Q: What does RPBE//rev-vdW-DF2 give for the reaction Co(tmeda)Cl2* → Co(CH3N(CH2)CH2CH2N(CH3)CH3)Cl2* + H* on Co/Si-terminated CoSi2(110) (tmeda: tetramethylethylenediamine) (remark: this method puts whole depositions too far uphill)?
A: The reaction energy at infinite separation of the adsorbed species is -0.23 eV.

Q: What does RPBE//rev-vdW-DF2 give for CH₃C(ads) → CH₂C(ads) + H(ads) on Al-terminated NiAl(100) (remark: not checked against measurements)?
A: The reaction energy at infinite separation of the adsorbed species is 0.30 eV.

Q: What does rev-vdW-DF2//r2SCAN+rVV10 give for the etch step SF4(g) → F (on 1 Si) + SF3 (on 1 C) (SF4 breaking its S-F bond) on bare 4H-SiC(11-20) (1.07 nm² cell) (remark: not checked against measurements)?
A: The energy change from the separated reactants to the product is -2.66 eV.

Q: What does PBE0-D3(BJ) on r2SCAN+rVV10 geometries give for the reaction Ge-S + NH3 → Ge-NH2 + H-S of one molecule with one Ge-S bond in GeS₂ in the amorphous state (at one 2.22 Å bond picked as typical, with the attacked Ge bonded to 4 S, and the leaving S to 2 Ge at an angle of 100° to the bond) (remark: the same calculation in r2SCAN+rVV10 missed its lab check on reaction energies; a learned potential made the glass; other bonds change too)?
A: The reaction energy relative to the gas-phase molecule and the pristine glass (negative = exothermic) is 0.79 eV.

Task: estimate the optB88-vdW//rev-vdW-DF2 result for the reaction HfI4* + SiI3* → HfI3* + SiI4* on Si-terminated HfSi(210) (axes b < c < a) (remark: this method puts whole depositions too far uphill; an adsorbate has partly split; a pose with a barely broken bond is lower).
Answer: reaction energy at infinite separation of the adsorbed species 0.57 eV

Q: What does PBE0-D3(BJ) on r2SCAN+rVV10 geometries give for the reaction Al-N + H2 → Al-H + H-N of one molecule with one Al-N bond in amorphous Al3O3N (at one 1.89 Å bond picked as typical, with the attacked Al bonded to 1 O and 3 N, and the leaving N to 4 Al at angles of 82°, 88° and 114° to the bond) (remark: the same calculation in r2SCAN+rVV10 missed its lab check on reaction energies; a learned potential made the glass; other bonds change too; the search is unsure in glasses with a metal; the attacked bond doesn't fully break)?
A: The reaction energy relative to the gas-phase molecule and the pristine glass (negative = exothermic) is 1.43 eV.

Q: What does optB88-vdW//rev-vdW-DF2 give for the reaction Rh(CH2CHCH2)(CO)2* + H* → Rh(CO)2* + CH3CHCH2* on Rh(100) (remark: this method puts whole depositions too far uphill)?
A: The reaction energy at infinite separation of the adsorbed species is -0.10 eV.

Task: estimate the optB88-vdW//rev-vdW-DF2 result for the decomposition of adsorbed CHCHCHC to adsorbed CCHCHC and adsorbed H on the silicon-terminated (10-11) face of hexagonal MoSi₂ (remark: not checked against measurements).
Answer: reaction energy at infinite separation of the adsorbed species 0.04 eV

Task: estimate the r2SCAN+rVV10//rev-vdW-DF2 result for Ti(N(CH₃)₂)2Cl₂* → Ti(N(CH₃)₂)Cl₂* + N(CH₃)₂* on Si/Ti-terminated Ti₅Si₃(0001) (remark: this method puts whole depositions too far uphill; run without spin, with rev-vdW-DF2's change with spin added; the program warned about an electronic state).
Answer: reaction energy at infinite separation of the adsorbed species -0.99 eV

Q: What does r2SCAN+rVV10 give for the reaction O-H* + O-Zr(NEtMe)3* → (O)2Zr(NEtMe)2* + HNEtMe (later ligand exchange; following O-H* + Zr(NEtMe)4 → O-Zr(NEtMe)3* + HNEtMe; the grafted Zr is bonded to one O and two OH of the surface) on hydroxylated α-Al₂O₃ (0001) with a bridging OH density of 15.3 nm⁻² (1.37 nm² cell) (remark: not checked against measurements)?
A: The reaction energy ΔE with the products at infinite separation is 0.75 eV, the reaction energy to the separated products, at the best site found is 0.22 eV, the E_adsorbed products − E_reactants, before desorption is -0.24 eV and the volatile by-product desorption energy is 0.99 eV.

Q: What does rev-vdW-DF2 give for CoCl₂* → CoCl* + Cl* on Al/Co-terminated CoAl(110) with 3.3 preadsorbed CH₃CH(CH₂)CH₃ per nm² (0.91 nm² cell) (remark: this method puts whole depositions too far uphill)?
A: The reaction energy at infinite separation of the adsorbed species is -1.04 eV.

Q: What does r2SCAN+rVV10//rev-vdW-DF2 give for the reaction H₂O* + I* → HI* + OH* on Ni/Si-terminated NiSi(010) (axes b < a < c) (remark: not checked against measurements)?
A: The reaction energy at infinite separation of the adsorbed species is 0.63 eV.

Q: What does r2SCAN+rVV10 give for the etch step (*N)2(*NH)SiF + HF(g) → (*N)(*NH)SiF2 + *NH (HF breaking the Si-N back bond (to *N)) on amorphous Si3N4 with 4.3 NH2 and 4.3 NH per nm² (at the Si that starts bonded to F at 1.61, N at 1.70, N at 1.78 and N at 1.82 Å, whose 1.78 Å bond breaks, 1.16 nm² cell) (remark: not checked against measurements; one patch of a glass that a learned potential made; one site of one small amorphous model; the surface is metastable, as it has a lower form)?
A: The E(product) − E(separated reactants) at the best site found is -2.25 eV.

Task: estimate the RPBE//r2SCAN+rVV10 result for the reaction NMe2* + H* → HNMe2 (ligand's removal by adsorbed hydrogen; following HNMe2 → NMe2* + H*) on bare Ta(110) (1.23 nm² cell) (remark: not checked against measurements).
Answer: ΔE_rxn (separated products) 1.28 eV, energy change of reaction up to the adsorbed products 0.72 eV and energy of desorption of the gaseous product 0.56 eV

Task: estimate the optB88-vdW//rev-vdW-DF2 result for the reaction Ir(CH2CH)(C2H4)(acac)* → Ir(CH2CH)(acac)* + C2H4* on Ir(100) (acac: acetylacetonate) (remark: this method puts whole depositions too far uphill).
Answer: reaction energy at infinite separation of the adsorbed species -0.10 eV

Q: What does RPBE//rev-vdW-DF2 give for cyclo[CH(SiI₂)CHCHCHCH]* → (Cp)* + SiI₂* on the Si/Ti-terminated C54-TiSi₂(131) surface (axes a < b < c) (remark: not checked against measurements)?
A: The reaction energy at infinite separation of the adsorbed species is -1.07 eV.